Computed values

formula, symmetry, system, functional, remark, solute-vacancy binding energy (positive if they attract) [eV]
tungsten monocarbide, "P-6m2, No. 187", "vacancy-mediated iron diffusion, substitutional on the C site, paired with V_C", PBEsol on r2SCAN geometries, not checked against measurements, 1.68